Simulation summary

low-cristobalite SiO2 (101) facet terminated by single silanols at 4.9/nm², Si atom (in C3H8ClOSi; bonded to O, C and Cl, and to O of the surface) of the adsorbed product of the step O-Si(nPr)Cl2* + H2O → O-Si(nPr)Cl(OH)* + HCl (earlier: Si(nPr)Cl3 binds at O-H and loses Cl as HCl), θ = 0.61 nm⁻² | PBEsol ΔSCF on r2SCAN+rVV10 geometries (remark: not checked against measurements; the product may have lower forms) | core-level Si 2p3/2 binding-energy shift (relative to Si bonded to C and 3 Cl in gaseous Si(nPr)Cl3) -0.94 eV